Calculations on the reaction Mn(PF3)* + 2 Cl* → Mn vacancy + MnCl2(PF3)(g) at a top Mn atom (originally bonded to 5 Cl) on MnCl2(10-14) (1.58 nm² cell) with RPBE//r2SCAN+rVV10 (remark: not checked against measurements) yield a ΔE_des of the etch product of 0.93 eV.